First-principles data

Crystal & Space group & Theory & Density of states within about 0.4 eV of the Fermi level [states/eV per atom] \\
\hline
La3Pt9ZnB2 & P-3m1, trigonal & OFR2 & 0.238 \\